Simulation summary

1. PbMg2IBr5 (Pm, #6): PBE+D3(BJ) average distance between I and its 3 nearest neighbours 2.898 Å, average distance between Br and its 3 nearest neighbours 2.836 Å